We ran PET-OMat-S (machine-learned potential) on Ni3CoGe2 (P4mm, no. 99) (biaxially strained by +2.4% in the (001) plane, cell otherwise fixed) and found that its energy relative to the unstrained cell is 14.86 meV/atom and its mean in-plane stress, positive in tension is 7.579 GPa.
When BiIn2Cu (R3m, no. 160) (-1.2% biaxial strain parallel to (0001)) is calculated with r2SCAN (remark: doubtful), the energy relative to the unstrained cell is 2.068 meV/atom.